Simulation summary

## CoAu2Ni3Si6 (P4mm, #99)
TPSS results
remark: doubtful: it includes the strain energy of another functional's geometry
formation energy: -0.20 eV per atom

## Ba2CoAgN (P4/mmm)
DFT (LDA) results
remark: doubtful: it includes the strain energy of another functional's geometry
formation energy: -0.45 eV per atom

## TaNb2Co2Al7 (Cm)
DFT (r2SCAN) results
formation energy: -0.23 eV per atom

## Hf4NiGaN2 (P-6m2, #187)
PET-OMat-S (machine-learned potential) results
formation energy: -1.08 eV per atom

## Fe3PtNi12 (P4/mmm, #123)
DFT (r2SCAN) results
formation energy: -0.11 eV per atom

## TiPt3Au2 (Cmmm, #65)
BEEF-vdW results
formation energy: -0.42 eV per atom

## MgPdGa (I4mm, #107)
hybrid DFT (HSE06) results
remark: doubtful: it includes the strain energy of another functional's geometry
formation energy: -0.68 eV per atom

## BaNiPb3 (I4mm, #107)
hybrid DFT (HSE06) results
remark: doubtful: it includes the strain energy of another functional's geometry
formation energy: -0.37 eV per atom